## V_O–S complex near the a-SiO2/a-InGaZnO4 interface, a-InGaZnO4 side of interface 2, d = 1.2 Å
HISS results
remark: one site in one model; not checked against measurements
binding energy E_b referenced to an isolated S atom, positive for a bound state, with the defect charge unchanged at 0: 4.75 eV
energy gain on capture of a free S atom (positive if bound), Fermi level at the a-InGaZnO4 conduction band minimum: 4.75 eV

## an O vacancy with added S near the interface of amorphous Al2O3 on amorphous InGaZnO4, 2.0 Å into the amorphous Al2O3 from interface 1
HSE results
remark: one site in one model; not checked against measurements
binding energy E_b referenced to an isolated S atom, positive for a bound state, with the defect charge unchanged at +1: 2.89 eV
binding energy E_b referenced to an isolated S atom, positive for a bound state, with the defect charge unchanged at 0: 4.09 eV